HSE06 predicts that In2AlGaP2As2 (P1, No. 1) has a volume of 24.2 A^3/atom. PBEsol predicts that Ta4FeCu3 (Pmmm, No. 47) has a computed energy gap of 0.00 eV.